| Compound | Space group | System | Functional | Remark | Result |
|---|---|---|---|---|---|
| L12 trinickel silicide | - | - | rev-vdW-DF2 | without LO-TO splitting | highest-frequency Γ mode without LO–TO splitting 326 cm^-1 |
| La3CoAl3Si2 | P-62m, No. 189 | - | MS1 | - | average volume per atom 21.3 Å3/atom |
| ordered Sn0.5Ge0.5O2 | I-4m2, No. 119 | +2% (001) biaxial strain | SCAN+rVV10 | - | elastic strain energy 6.946 meV atom⁻¹; average in-plane normal stress (+ tensile, − compressive) 5.299 GPa |
| strontium dioxide (SrO2) | Cmcm, No. 63 | -1% (001) biaxial strain | OFR2 | - | elastic strain energy 1.860 meV atom⁻¹; average in-plane normal stress (+ tensile, − compressive) -1.523 GPa |